{"compound": "LaYAl2O6", "space_group": "R32", "system": "V_O^0 center (5-fold site), 40 atoms per supercell, pure elements as reference", "method": "MACE-MPA-0+D3(BJ) (machine-learned potential)", "E_f [eV]": 6.70}
{"compound": "Hg3Zn3Se3Te2S", "space_group": "P31m", "system": "neutral Hg interstitial, 36-atom cell, from the pure elements", "method": "PBEsol+D3", "remark": "doubtful: it includes the strain energy of another functional's geometry", "E_f [eV]": 1.27}
{"compound": "Zr3NbC4", "space_group": "R-3m", "system": "V_Zr^0 center (site 1 of 2), 32 atoms per supercell, pure elements as reference", "method": "PET-OMat-S (machine-learned potential)", "E_f [eV]": 7.66}
{"compound": "HfSiC2", "space_group": "P6_3mc", "system": "Si_C^0 center (next to 1 Hf and 3 Si), 32-atom supercell, +0.8% in-plane biaxial strain, (0001)-oriented in the ordered crystal's frame, pure-element reservoirs", "method": "GGA-PBEsol", "E_f [eV]": 0.61}
{"compound": "sinoite (Si2N2O)", "system": "Li_i^0 center, 30 atoms per supercell, pure elements as reference", "method": "PBE+D3", "remark": "doubtful: it includes the strain energy of another functional's geometry", "E_f [eV]": 1.91}
{"compound": "ScGaAlN3", "space_group": "Imm2", "system": "neutral N vacancy (site 2 of 3), 30-atom cell, from the pure elements", "method": "revPBE", "remark": "doubtful: it includes the strain energy of another functional's geometry", "E_f [eV]": 3.38}
{"compound": "ordered SnS1.5Se0.5", "space_group": "Ima2", "system": "Se_i^0 center, 24 atoms per supercell, pure elements as reference", "method": "SCAN", "remark": "doubtful: it includes the strain energy of another functional's geometry", "E_f [eV]": 1.33}
{"compound": "ordered Hf0.75Zr0.25O2", "space_group": "Amm2", "system": "Zr_Hf^0 center (site 2 of 2), 24 atoms per supercell, pure elements as reference", "method": "GGA-PBE", "remark": "doubtful", "E_f [eV]": 0.23}
{"compound": "spinel ZnAl2S4", "system": "V_Al^0 center, 28 atoms per supercell, pure elements as reference", "method": "GGA-PBEsol", "E_f [eV]": 6.35}
{"compound": "In2Si2O7", "space_group": "C2/m", "system": "neutral Cu interstitial, 33-atom cell, from the pure elements", "method": "SevenNet-l3i5 (machine-learned potential)", "E_f [eV]": 2.82}
{"compound": "ordered Ga0.75Al0.25P", "space_group": "Pmm2", "system": "Al_Ga^0 center (site 2 of 2), 32 atoms per supercell, pure elements as reference", "method": "GGA-PBE", "E_f [eV]": -0.40}
{"compound": "LaScH4", "space_group": "R-3m", "system": "V_H^0 center (4-fold site), 24 atoms per supercell, pure elements as reference", "method": "PET-OMat-S (machine-learned potential)", "E_f [eV]": 1.22}